r2SCAN predicts that an O atom (bonded to 3 In at 2.05 to 2.10 Å) in amorphous InGaZnO4 cooled from the melt at 270 K/ps (defect-free, quenched sample 1) (remark: such values missed their lab check; a learned potential made the glass) has an electric quadrupole coupling constant C_Q of the O-17 nucleus of 4.12 MHz and an EFG tensor asymmetry of 0.77.
RPBE-D3//r2SCAN+rVV10 predicts that SeEt2 adsorbed on α-cristobalite SiO2(101) with 4.9 single silanols per nm² (coverage 0.61 per nm², intact) (remark: the same calculation in r2SCAN+rVV10 missed its lab check) has an adsorbate binding energy Eb (more negative = stronger binding) of -0.70 eV.